Simulation summary

| compound | space group | functional | remark | mixing energy relative to YFeB and YFeC in the P4/nmm structure [meV/atom] |
|---|---|---|---|---|
| B1 C1 Fe2 Y2 | Imma, no. 74 | LDA | doubtful: it includes the strain energy of another functional's geometry | -27.03 |